Relaxed structures from a DFT study of In on Hf's site next to N on O's site in HfO2 (P21/c); on the O site with 3 Hf at a mean 2.08 Å

They can include metastable forms, forms that only their symmetry keeps from distorting, and reference structures, such as a clean host or a free molecule. Many lattices were held, and may come from another functional. Learned potentials proposed many of the starting structures, and made any amorphous part.

A supercell with the defect (47 Hf, 1 In, 1 N and 95 O atoms, charge +3, net moment 1 μB), relaxed in HSE06:
144
Lattice="-4.2489 10.3633 -5.2169 4.2489 10.3633 5.2169 11.0918 -5.1816 -5.2374" pbc="T T T"
In 7.652 5.186 -9.002
O 6.374 6.5 -7.84
O 6.603 3.787 -7.707
O 6.557 9.121 -7.722
O 3.404 6.101 -7.058
O 8.506 11.234 -7.136
O 8.496 0.908 -7.05
Hf 5.08 4.969 -6.737
Hf 5.016 10.171 -6.745
Hf 7.295 2.381 -6.315
Hf 2.187 7.562 -6.316
Hf 7.21 7.723 -6.273
O 9.041 -1.715 -6.013
O 3.889 3.491 -6.002
O 8.987 3.621 -6.013
O -1.24 8.691 -5.966
O 3.882 8.677 -5.996
O 8.957 8.774 -5.934
O 10.929 -3.898 -5.381
O 5.748 1.265 -5.354
O 10.865 6.414 -5.398
O 0.651 11.653 -5.354
O 10.833 1.273 -5.343
O 0.611 6.465 -5.331
O 5.719 6.482 -5.321
O 5.728 11.612 -5.342
O 10.86 11.584 -5.337
O 6.209 3.943 -5.118
O 1.091 9.131 -5.106
O 6.207 9.092 -5.108
O 8.172 6.704 -4.732
O 8.063 1.728 -4.456
O 8.065 12.005 -4.484
O 2.931 6.884 -4.434
O 2.937 12.09 -4.447
Hf 9.727 2.86 -4.153
Hf 9.763 7.974 -4.16
Hf -0.171 13.145 -4.215
Hf 9.76 -2.381 -4.15
Hf 4.644 2.804 -4.147
Hf -0.475 7.998 -4.135
Hf 4.627 7.961 -4.122
O -2.201 12.228 -4.054
Hf 9.713 13.142 -4.143
Hf 4.667 13.179 -4.137
Hf 6.865 0.221 -3.736
Hf 11.843 0.287 -3.72
Hf 1.756 5.397 -3.714
Hf 6.882 5.408 -3.736
Hf 12.009 5.396 -3.697
Hf 1.831 10.563 -3.711
Hf 6.865 10.573 -3.676
Hf 11.988 10.577 -3.695
Hf 6.881 15.761 -3.704
O 8.561 -0.887 -3.431
O 3.447 4.263 -3.374
O 8.554 4.289 -3.381
O 8.524 9.371 -3.36
O 3.487 9.481 -3.395
O 3.469 14.658 -3.393
O 8.588 14.663 -3.403
O -1.579 9.591 -3.292
O -1.888 14.228 -3.27
N -2.434 13.009 -2.99
O 10.438 6.515 -2.759
O 5.305 1.336 -2.741
O 10.393 1.382 -2.747
O 0.202 6.506 -2.719
O 5.311 6.498 -2.727
O 0.237 11.684 -2.738
O 5.307 11.692 -2.726
O 10.414 11.666 -2.747
O 5.319 16.879 -2.726
O 5.785 -1.325 -2.508
O 0.665 3.847 -2.5
O 5.796 3.86 -2.519
O 10.89 3.868 -2.522
O 0.738 8.984 -2.484
O 5.776 9.021 -2.494
O 10.905 9.027 -2.518
O 0.595 14.238 -2.545
O 5.793 14.215 -2.503
O 7.618 0.906 -1.866
O 12.755 6.072 -1.852
O 7.683 6.164 -1.92
O 7.643 11.269 -1.855
O 2.529 6.034 -1.844
O 2.506 11.22 -1.806
O 2.516 16.44 -1.818
O 2.496 0.918 -1.72
Hf 4.238 4.97 -1.55
Hf 4.217 -0.211 -1.538
Hf -0.916 4.981 -1.535
Hf 9.346 4.991 -1.544
Hf -0.669 10.045 -1.491
Hf 4.229 10.141 -1.505
Hf 9.334 10.136 -1.542
Hf 4.235 15.337 -1.532
Hf -0.878 15.374 -1.44
Hf 6.5 2.403 -1.15
Hf 1.283 2.44 -1.149
Hf 11.543 2.376 -1.105
Hf 1.381 7.484 -1.076
Hf 6.46 7.571 -1.092
Hf 11.568 7.559 -1.105
Hf 1.353 12.738 -1.086
Hf 6.445 12.736 -1.088
Hf 1.331 17.93 -1.082
O 8.168 3.502 -0.801
O 13.222 3.47 -0.812
O 3.048 8.622 -0.783
O 3.027 13.846 -0.806
O 3.051 3.476 -0.674
O 8.132 8.702 -0.747
O 4.903 6.437 -0.116
O 10.016 6.451 -0.127
O 4.875 11.624 -0.119
O 0.157 19.374 0.038
O 0.255 3.933 0.131
O 10.479 3.917 0.102
O 5.445 3.953 0.082
O 0.291 9.065 0.113
O 5.35 9.113 0.126
O 10.476 9.106 0.09
O 0.231 14.26 0.112
O 5.341 14.297 0.104
O 2.134 6.744 0.764
O 7.226 6.887 0.77
O 12.353 6.863 0.766
O 2.072 12.075 0.776
O 7.19 12.058 0.79
O 2.054 17.297 0.819
Hf 3.801 7.97 1.081
Hf 8.916 8.008 1.08
Hf 3.78 13.169 1.061
Hf 6.058 5.444 1.53
Hf 6.005 10.578 1.532
O 2.599 9.447 1.82
O 2.607 14.669 1.819
O 7.701 9.477 1.858
O 4.422 6.487 2.498
O 4.451 11.707 2.478
O 4.923 9.021 2.711
Hf 3.347 10.129 3.678
